Computed values

gaseous ZnH(SMe), name: hydrido(methanethiolato)zinc / ωB97M-V without VV10//ωB97X-D3(BJ) / dipole moment 1.40 D
monoclinic HfO2 (P21/c) with uncompensated O vacancies on 3.12% of O sites, epitaxially matched to polar-phase (111) at 0% in-plane biaxial strain, oriented to minimize its own energy, Hf32O62 cell / r2SCAN+rVV10 (remark: the monoclinic phase is strongly distorted) / mean Born effective charge on Hf atoms 5.11 e / mean Born effective charge on O atoms -2.64 e
pristine surface of amorphous Al2O3, surface Al atom (bonded to 3 O, and to Cl of the adsorbate; 0.2 Å below the adsorbate-free surface's top heavy atom) beside reacted TiCl4 (split into Cl3Ti (on Al and O) and Cl (on Al)), coverage = 0.90/nm2 / r2SCAN on r2SCAN+rVV10 geometries (remark: one small patch, and a learned potential made the glass; other products may be lower) / net Bader charge of the aluminum atom in the ground state 2.46 e / net Bader charge of the core-ionized aluminum atom, core-hole charge included 2.87 e
vacancy of W in free-standing monolayer WSe2 (2H) under 2% biaxial compression / r2SCAN+rVV10+SOC (remark: such values missed their lab check) / (−/2−) double acceptor level above the valence band 1.67 eV / (−/2−) double acceptor level below the conduction band -0.24 eV / CTL (-1/-2) w.r.t. vacuum -3.36 eV